Computed values

Task: estimate the MACE-MPA-0 (machine-learned potential) result for orthorhombic V₂B₃ [Cmcm] ((001) in-plane biaxial strain of -2%).
Answer: lowest q = 0 optical phonon frequency ν_opt (minus sign if imaginary) 184.4 cm^-1

Task: estimate the DFT (PBEsol) result for cubic CaAgLaGa [F4̄3m].
Answer: lowest q = 0 optical phonon frequency ν_opt (minus sign if imaginary) 74.00 cm^-1, electron-phonon coupling strength λ 0.540 and electron mean free path at 300 K 4.324 nm